Computed values

- FePtAu4 (C2/m): DFT-r2SCAN (remark: doubtful: the cell and its end members may not have kept one structure) energy of mixing from FePt5 and FeAu5 in the C2/m structure 25.01 meV/atom